DFT results

amorphous SiO2 with 4.1 OH per nm², carrying the product of O-H* + Ru(dmpd)2 → O-Ru(dmpd)* + Hdmpd, H2 adsorbed, 1.45 nm² supercell | transition-state theory on ωB97M-V//r2SCAN+rVV10 (remark: not checked against measurements; one patch of a glass that a learned potential made; the precursor's own reaction is doubtful; the slab has a lower form) | Arrhenius desorption activation energy of the intact molecule at 250 °C: 0.51 eV | log10 of the first-order rate constant for molecular desorption in s⁻¹ at 150 °C: 9.4 | log10 of the first-order rate constant for molecular desorption in s⁻¹ at 250 °C: 10.6 | log10 of the first-order rate constant for molecular desorption in s⁻¹ at 350 °C: 11.4 | log10 of the first-order rate constant for molecular desorption in s⁻¹ at 450 °C: 11.9
amorphous Si3N4 with surface densities of 4.3 NH2 and 4.3 NH per nm², SiH3Cl adsorbed, 1.16 nm² supercell | transition-state theory on HSE06-D3(BJ)//r2SCAN+rVV10 (remark: not checked against measurements; one patch of a glass that a learned potential made; the slab has a lower form) | Arrhenius desorption activation energy of the intact molecule at 250 °C: 0.90 eV | log10 of the first-order rate constant for molecular desorption in s⁻¹ at 150 °C: 6.2 | log10 of the first-order rate constant for molecular desorption in s⁻¹ at 250 °C: 8.3 | log10 of the first-order rate constant for molecular desorption in s⁻¹ at 350 °C: 9.7 | log10 of the first-order rate constant for molecular desorption in s⁻¹ at 450 °C: 10.7
amorphous Al2O3 with 7.2 F per nm², MoF6 adsorbed, 1.11 nm² cell | transition-state theory on optB88-vdW//r2SCAN+rVV10 (remark: not checked against measurements; a lower, reacted state exists; includes a rearrangement of the surface; one patch of a glass that a learned potential made; the slab has a lower form) | Arrhenius desorption activation energy of the intact molecule at 250 °C: 1.77 eV | log10 of the first-order rate constant for molecular desorption in s⁻¹ at 150 °C: -3.2 | log10 of the first-order rate constant for molecular desorption in s⁻¹ at 250 °C: 0.9 | log10 of the first-order rate constant for molecular desorption in s⁻¹ at 350 °C: 3.6 | log10 of the first-order rate constant for molecular desorption in s⁻¹ at 450 °C: 5.6
bare Ru(0001), tetrakis(tert-butoxo)hafnium adsorbed on a full inhibitor layer of acetylacetone (enol) (bound by Hacac → C5H7O2* + ½ H2; 2.5 per nm²), 1.57 nm² cell | transition-state theory on r2SCAN+rVV10 (remark: not checked against measurements; with estimated vibrations) | Arrhenius desorption activation energy of the intact molecule at 250 °C: 1.09 eV | log10 A (s⁻¹), molecular desorption, 250 °C: 20.8 | log10 of the first-order rate constant for molecular desorption in s⁻¹ at 150 °C: 7.8 | log10 of the first-order rate constant for molecular desorption in s⁻¹ at 250 °C: 10.3 | log10 of the first-order rate constant for molecular desorption in s⁻¹ at 350 °C: 12.0
bare W(110), dichlorodimethylsilane adsorbed, 1.13 nm² cell | transition-state theory on rev-vdW-DF2//r2SCAN+rVV10 (remark: this method missed its lab check on desorption) | Arrhenius desorption activation energy of the intact molecule at 250 °C: 0.58 eV | log10 of the first-order rate constant for molecular desorption in s⁻¹ at 150 °C: 9.3 | log10 of the first-order rate constant for molecular desorption in s⁻¹ at 250 °C: 10.7 | log10 of the first-order rate constant for molecular desorption in s⁻¹ at 350 °C: 11.6 | log10 of the first-order rate constant for molecular desorption in s⁻¹ at 450 °C: 12.2
bare amorphous HfO2, aniline adsorbed, 1.19 nm² cell | transition-state theory on rev-vdW-DF2//r2SCAN+rVV10 (remark: this method missed its lab check on desorption; one patch of a glass that a learned potential made) | Arrhenius desorption activation energy of the intact molecule at 250 °C: 1.72 eV | log10 of the first-order rate constant for molecular desorption in s⁻¹ at 150 °C: -2.4 | log10 of the first-order rate constant for molecular desorption in s⁻¹ at 250 °C: 1.6 | log10 of the first-order rate constant for molecular desorption in s⁻¹ at 350 °C: 4.2 | log10 of the first-order rate constant for molecular desorption in s⁻¹ at 450 °C: 6.1
bare Mo(110), MoO2Br2 adsorbed on a full inhibitor layer of aniline (bound by aniline → C6H6N* + ½ H2; 2.6 per nm²), less one molecule per cell,, 1.54 nm² cell | transition-state theory on rev-vdW-DF2//r2SCAN+rVV10 (remark: not checked against measurements; its electronic state is in doubt; with estimated vibrations) | Arrhenius desorption activation energy of the intact molecule at 400 °C: 4.99 eV | log10 of the first-order rate constant for molecular desorption in s⁻¹ at 250 °C: -29.9 | log10 of the first-order rate constant for molecular desorption in s⁻¹ at 400 °C: -19.2 | log10 of the first-order rate constant for molecular desorption in s⁻¹ at 550 °C: -12.4
bare TiN(100), tricarbonyl(cycloheptatriene)molybdenum adsorbed on a full inhibitor layer of butanal (bound by butanal → C4H7O* + ½ H2; 5.6 per nm²), less one molecule per cell,, 1.78 nm² cell | transition-state theory on r2SCAN+rVV10 (remark: not checked against measurements; with estimated vibrations) | Arrhenius desorption activation energy of the intact molecule at 250 °C: 0.55 eV | log10 A (s⁻¹), molecular desorption, 250 °C: 17.9 | log10 of the first-order rate constant for molecular desorption in s⁻¹ at 150 °C: 11.3 | log10 of the first-order rate constant for molecular desorption in s⁻¹ at 250 °C: 12.6